{"formula": "hexagonal C2MoSiTi2", "sg": "No. 187", "case": "P incorporated on the C sublattice (next to 3 Mo and 3 Ti), 1 in 16", "xc": "BEEF-vdW", "DOS within ~0.4 eV of EF [states/eV per atom]": 0.402}
{"formula": "H2LiN", "case": "sheet", "xc": "HSE12s", "E_vac − E_VBM [eV]": 5.43}
{"formula": "monoclinic Ca2Cu4Ga2La (110) surface", "sg": "No. 12", "case": "7.8 Å film", "xc": "GGA-PBEsol", "surface energy per unit area [J/m2]": 1.15}
{"formula": "cubic NiSbTe (110) surface", "sg": "No. 198", "case": "8.9 Å film", "xc": "MS-PBEl", "remark": "doubtful: it includes the strain energy of another functional's geometry", "surface energy per unit area [J/m2]": 0.67}
{"formula": "orthorhombic Cd2MnPd3Ti2", "sg": "No. 69", "xc": "PET-OMat-S (machine-learned potential)", "Debye temperature from elastic constants [K]": 250.1}
{"formula": "RhBiSe", "sg": "P213", "case": "Ru substituting for Rh, 1 in 8", "xc": "r²SCAN", "remark": "doubtful", "substitution energy E_sub [eV]": 1.07}
{"formula": "tetragonal FeNi4Pt4 (110) surface", "sg": "No. 139", "case": "11.1 Å film", "xc": "HSE", "remark": "doubtful: the cells may be in different spin or electronic states, so their differences needn't come from the stated change", "work function φ [eV]": 4.76}
{"formula": "orthorhombic NiScTi (001) surface", "sg": "No. 62", "case": "7.3 Å film", "xc": "GGA-PBEsol", "DOS within ~0.2 eV of EF [states/eV per atom]": 1.377}